Calculated properties

Calculations on CH₃C(C)CCH₂* + O* → CH₃C(C)CCH* + OH* on Ru(0001) with optB88-vdW//rev-vdW-DF2 (remark: the same calculation in rev-vdW-DF2 missed its lab check) yield an activation energy relative to the separately adsorbed reactants of 1.58 eV. Calculations on CH₃OH* + Br* → CH₃O* + HBr* on Mo(110) with rev-vdW-DF2 (remark: this method missed its lab check) yield an activation energy relative to the separately adsorbed reactants of 1.31 eV.